According to DFT-PBE, silver indium molybdate (I-4) has a heat of formation of -1.63 eV/atom.

At the SevenNet-0 (machine-learned potential) level, Ta$_6$CN$_2$ (P312) shows a heat of formation of -0.83 eV/atom.

At the MACE-MPA-0 (machine-learned potential) level, Ag$_2$As$_2$S$_3$Te$_3$ (Cm) shows a heat of formation of 0.02 eV/atom.

At the MS2 level, PbIn$_2$O$_4$ (Ama2) (remark: doubtful: it includes the strain energy of another functional's geometry) shows a heat of formation of -1.29 eV/atom.

According to DFT-PBEsol, Cr$_2$Nb$_2$C$_3$Si (P3m1) (remark: doubtful: it includes the strain energy of another functional's geometry) has a heat of formation of -0.26 eV/atom.

According to PBE+D3(BJ), CuSO3 (P21/m) has a heat of formation of -0.55 eV/atom.

According to SevenNet-l3i5 (machine-learned potential), YSc$_2$In$_2$N$_5$ (Cmcm) has a heat of formation of -0.96 eV/atom.

According to WC, ZrHf$_2$TaSi$_8$ (C222) (remark: doubtful: it includes the strain energy of another functional's geometry) has a heat of formation of -0.60 eV/atom.

At the DFT-PBEsol level, MgCdZn2S4 (Amm2) shows a heat of formation of -0.90 eV/atom.

At the DFT (LDA) level, CdSnSeTe (P-6m2) shows a heat of formation of -0.04 eV/atom.

According to DFT-PBE, Sb$_4$Ga$_2$PNAs$_4$ (C222) has a heat of formation of 0.27 eV/atom.

According to DFT-PBEsol, Mn$_2$Ni$_4$CdSi (R-3m) has a heat of formation of -0.17 eV/atom.

According to PET-OMAD-S (machine-learned potential), HfTiGe$_2$ (R-3m) has a heat of formation of -0.60 eV/atom.

According to SCAN, HfZrTiN$_3$ (P3m1) (remark: doubtful: it includes the strain energy of another functional's geometry) has a heat of formation of -1.96 eV/atom.

According to MACE-MPA-0 (machine-learned potential), NbZrAlN3 (I4mm) has a heat of formation of -1.18 eV/atom.

At the PET-OMat-S (machine-learned potential) level, W3Hf2Si10 (C2/m) shows a heat of formation of -0.29 eV/atom.

According to PET-OMat-S (machine-learned potential), nickel arsenide (Fm-3m) has a heat of formation of -0.03 eV/atom. As measured, NiAs (hexagonal, P63/mmc) has a formation enthalpy of -72 kJ/mol (298 K).

At the MACE-MPA-0 (machine-learned potential) level, lanthanum aluminate (C2/m) shows a heat of formation of -3.10 eV/atom. Experimentally, LaAlO3 (perovskite, R-3c) has a formation enthalpy of -1801.6 kJ/mol (298 K).

At the vdW-DF-cx level, Cd2ZnS2Se (Imm2) shows a heat of formation of -0.68 eV/atom.

According to RPBE, GeSi3C4 (Pmm2) (remark: doubtful: it includes the strain energy of another functional's geometry) has a heat of formation of -0.09 eV/atom.

At the DFT-PBEsol level, TiP (P63/mmc) shows a heat of formation of -1.29 eV/atom. Experiment gives it a formation enthalpy of -282.8 kJ/mol (298 K).

According to DFT-PBEsol, TiCoSi (P-62m) has a heat of formation of -0.86 eV/atom.

According to DFT-PBEsol, sodium cuprate(III) (Cmc2$_1$) has a heat of formation of -0.98 eV/atom.

At the DFT (r2SCAN) level, ZnHgSe$_2$ (P-4m2) shows a heat of formation of -0.55 eV/atom.

At the DFT-PBE level, InAl$_2$Bi$_3$ (P3m1) (remark: doubtful: it includes the strain energy of another functional's geometry) shows a heat of formation of 0.20 eV/atom.

At the DFT-PBEsol level, GdLaRu$_4$Si$_4$ (Cmmm) shows a heat of formation of -0.90 eV/atom.

According to PET-OMat-S (machine-learned potential), GaNbS$_2$Se$_2$ (Pm) (remark: doubtful: it includes the strain energy of another functional's geometry) has a heat of formation of -0.58 eV/atom.

According to LAK, CePbCuO$_4$ (I4mm) (remark: doubtful: it includes the strain energy of another functional's geometry) has a heat of formation of -2.22 eV/atom.

According to DFT-PBEsol, CSi$_3$O$_8$ (Fmm2) has a heat of formation of -2.32 eV/atom.

According to PET-OMat-S (machine-learned potential), NbWSi4 (C2/m) has a heat of formation of -0.39 eV/atom.

According to DFT-PBEsol, PbSi3Ge4 (P3m1) has a heat of formation of 0.16 eV/atom.

According to DFT-PBEsol, Y$_2$NiO$_4$ (I4/mmm) has a heat of formation of -2.82 eV/atom.